KNaTl2I4 in P2/m, no. 10; MACE-MPA-0 (machine-learned potential); bulk modulus B 13 GPa
IrSb2 in Fm-3m; DFT (PBEsol); bulk modulus B 133 GPa
Nb4Mn in I4/m, no. 87; DFT (PBEsol); bulk modulus B 199 GPa
BaSrMg4Au2Ag2 in Amm2, no. 38; MACE-MPA-0 (machine-learned potential); bulk modulus B 37 GPa
AlNbO4 (aluminium niobate) in F-43m, no. 216; PET-OMAD-S (machine-learned potential); bulk modulus B 94 GPa
YNiRh in P-6m2; DFT (PBEsol); bulk modulus B 125 GPa
Ti5AlMo3Ni3 in Cmm2, no. 35; MACE-MPA-0 (machine-learned potential); bulk modulus B 146 GPa
BaN6 (barium azide) in Fddd, no. 70; DFT (PBEsol); bulk modulus B 33 GPa; vs experiment: BaN6 (P21/m): bulk modulus = 42 GPa
Mo2PtNi in Pmmm; MACE-MPA-0 (machine-learned potential); bulk modulus B 258 GPa
Al2SSe2 in Imm2; PET-OMAD-S+D3(BJ) (machine-learned potential); bulk modulus B 39 GPa
HfPdSi in P-62m, no. 189; PET-OMAD-S (machine-learned potential); bulk modulus B 163 GPa
V3CuN in Pm-3m, no. 221; PET-OMat-S (machine-learned potential); bulk modulus B 211 GPa
Fe2NiPd in Cmmm, no. 65; DFT (r2SCAN); bulk modulus B 182 GPa
RuIr7 in Fm-3m, no. 225; BLYP; bulk modulus B 291 GPa
VMo in Imma, no. 74; MACE-MPA-0 (machine-learned potential); bulk modulus B 264 GPa
LiScBr4 in P2/m, no. 10; rVV10; bulk modulus B 19 GPa
In5P2AsBi2 in R3m, no. 160; MACE-MPA-0 (machine-learned potential); bulk modulus B 46 GPa
Y3AgAl5 in P-62m, no. 189; DFT (PBEsol); bulk modulus B 84 GPa
Na2LiP in P63/mmc, no. 194; PET-MAD-S 1.6+D3(BJ) (machine-learned potential); bulk modulus B 32 GPa
Rb2YScS4 in P-3m1; PET-MAD-S 1.6 (machine-learned potential); bulk modulus B 48 GPa
Sb4TeSe5 in Cm, no. 8; DFT (LDA); bulk modulus B 44 GPa
Ga3AlPBi3 in Pmm2; PET-MAD-S 1.6 (machine-learned potential); bulk modulus B 48 GPa
WPt2Ni2 in C2/m, no. 12; SevenNet-0 (machine-learned potential) (remark: doubtful: it relaxed to a cell whose proportions differ from the given one's by over 8%); bulk modulus B 254 GPa
Mg4HgSSe4 in R3m; PET-OMat-S (machine-learned potential); bulk modulus B 46 GPa
LiHg2TlSeS3 in Cm, no. 8; DFT (PBEsol); bulk modulus B 43 GPa
Y2Fe2Ga in Immm; DFT (PBEsol); bulk modulus B 96 GPa
Sr2In2O5 in C2/m, no. 12; PET-OMat-S (machine-learned potential); bulk modulus B 108 GPa
NaCuC2 in P4/mmm, no. 123; rev-vdW-DF2; bulk modulus B 45 GPa
NbMo3 in Fm-3m, no. 225; MACE-MPA-0 (machine-learned potential); bulk modulus B 299 GPa
Sr3Zn3Bi2AsH3 in R3; DFT (PBEsol); bulk modulus B 47 GPa
Cd6S3Se2Te in P31m, no. 157; PET-OMat-S (machine-learned potential); bulk modulus B 46 GPa
BaSrAl4O8 in P-31m, no. 162; MACE-MPA-0 (machine-learned potential); bulk modulus B 94 GPa